Simulation summary

We ran r2SCAN on Rb2AgInF6 (rubidium silver indium fluoride) (space group Fm-3m, no. 225) (remark: without LO-TO splitting) and found that its top optical phonon is 517 cm⁻¹.
We ran rVV10 on SnHf3Se5Te3 (space group P3m1, no. 156) (remark: without LO-TO splitting) and found that its top optical phonon is 205 cm⁻¹.